Computed values

ωB97M-V//ωB97X-D3(BJ) predicts that the gas-phase ligand exchange MoO2Br2 + GeH4 → MoH(O)2Br + GeH3Br has an Eckart tunneling coefficient of the highest-lying transition state at 100 °C of 1, an Eckart tunneling coefficient of the highest-lying transition state at 200 °C of 1, an Eckart tunneling coefficient of the highest-lying transition state at 300 °C of 1 and an Eckart tunneling coefficient of the highest-lying transition state at 400 °C of 1.
PBEsol ΔSCF on HSE06 geometries gives an O atom (bonded to 2 Si at 1.64 to 1.65 Å with an angle of 134°; 2.5 Å from the defect's centre; 2.1 Å into the amorphous SiO2 from the interface) at an O vacancy (charge 0; 0.7 Å into the amorphous SiO2 from the interface) in a stack of Si<sub>0.5</sub>Ge<sub>0.5</sub>(001)/SiO<sub>2</sub> heterostructure with the Si<sub>0.5</sub>Ge<sub>0.5</sub> epitaxially strained to Si (remark: atoms' shifts narrowly missed their lab check; one small model of the interface; the alloy is an ordered stand-in) an O 1s BE shift (reference: mean peak position inside the amorphous SiO<sub>2</sub>, defect absent) of -0.57 eV, a ΔE<sub>init</sub>(O 1s) relative to the mean binding energy inside defect-free a-SiO<sub>2</sub> of 0.13 eV and an O 1s CLS, screening part (ref. mean line inside defect-free a-SiO<sub>2</sub>) of -0.70 eV.